Computed values

According to r²SCAN+rVV10, CaK2MgSb2 (P-4m2) (temperature: 600 K) has a lattice thermal conductivity of 1.0 W/(m·K), a k_L (no isotope scattering) of 1.0 W/(m·K), a lattice thermal conductivity including grain-boundary scattering (100 nm grains) of 0.84 W/(m·K), a lattice thermal diffusivity of 0.85 mm²/s, a C_V of 1.18 MJ/(m³ K) and a heat-capacity-weighted anharmonic phonon linewidth as a percentage of frequency of 5.6.
At the r²SCAN level, O6Sb2W (P21) (temperature: 600 K) shows a phonon thermal conductivity along the a axis of 1.8 W/(m·K), a b-direction phonon thermal conductivity k_ph of 1.3 W/(m·K) and a κ_L along c of 1.5 W/(m·K).